Simulation summary

Compound & Symmetry & Case & Theory & Result \\
\hline
Ag$_2$Cs$_4$PAs & Amm2, no. 38 & -0.8% biaxial strain parallel to (100) & hybrid DFT (HSE06) & distance from Cs to its farthest first-shell neighbor 4.410 angstrom; ε$_{zz}$ (z normal to the (100) plane) 0.841 % \\
cesium uranate (Cs$_2$UO$_4$) & Cmmm, no. 65 & under uniaxial strain of +1% in the [100] direction & hybrid DFT (HSE06) & distance from Cs to its farthest first-shell neighbor 3.095 angstrom; mean lateral strain ε$_{lat}$ -0.289 % \\